InGaAlP3 (Cm), (010) surface, 4.0 Å film; LAK; electron affinity: 3.54 eV